Computed values

We ran HSE06 on BiSbS2O6F2 in Pm (remark: doubtful: the cell and its end members may not have kept one structure) and found that its energy of mixing from BiSO3F and SbSO3F in the P21/m structure is 5.866 meV/atom.
We ran PBEsol on ordered Mg$_{0.5}$Hg$_{0.5}$S in P-4m2 (at 4 gigapascals) and found that its lattice constant a is 4.062 Å, its lattice constant c is 5.455 Å, its density is 5.331 g/cm³, its mean distance to the nearest neighbour is 2.421 Å, its shortest distance from Mg to its first shell of neighbours is 2.395 Å and its longest distance from Mg to its first shell of neighbours is 2.395 Å.
We ran r2SCAN on AuNi$_{4}$ in C2/m and found that its density of states within about 0.4 eV of the Fermi level is 1.101 states/eV per atom, its spin polarisation near the Fermi level is -72.67 %, its highest zone-centre vibration of the computed cell is 279.4 cm⁻¹ and its largest spin moment on one atom is 0.837 μB.
When Zn$_{3}$Hf in Pm-3m is calculated with HSE06, the density of states within about 0.2 eV of the Fermi level is 0.503 states/eV per atom and the mean Fermi velocity is 5.888 10⁵ m/s.
We ran PBEsol on ZnNi$_{2}$Sc$_{3}$ in P4/mmm and found that its shear modulus (Hill average) is 48.72 GPa, its Young's modulus (Hill average) is 126.7 GPa, its elastic constant C11 is 167.4 GPa, its elastic constant C12 is 83.82 GPa, its elastic constant C13 is 72.95 GPa and its elastic constant C33 is 158.1 GPa.
When Rb2PdF2Br2 in Pmm2 is calculated with PET-MAD-S 1.6 (machine-learned potential), the shear modulus (Hill average) is 8.84 GPa, the Young's modulus (Hill average) is 22.93 GPa, the Poisson's ratio (Hill average) is 0.297, the longitudinal speed of sound in a polycrystal is 2.718 km/s, the transverse speed of sound in a polycrystal is 1.462 km/s and the elastic Debye temperature is 161.5 K.
We ran HSE06 on Ag2ScGe in P4/mmm and found that its formation energy is -0.3 eV/atom.
We ran r2SCAN on ordered Si$_{0.5}$Ge$_{0.1}$Sn$_{0.4}$ in R3m (at 1 gigapascals) and found that its change in volume is -1.464 %.